DFT results

| Crystal | Symmetry | Method | Electron effective mass [m_e] |
|---|---|---|---|
| trigonal ordered Mg0.625Hg0.375S | P3m1, trigonal | PBEsol | 0.14 |